Calculated properties

Formula & Symmetry & Method & Result \\
\hline
trigonal WMoSeTe3 & P3m1, No. 156 & rev-vdW-DF2 & volume 24.1 Å³ per atom \\
trigonal VSn3S4Te4 & P3m1, No. 156 & r2SCAN+rVV10+SOC & calculated band gap 0.00 eV \\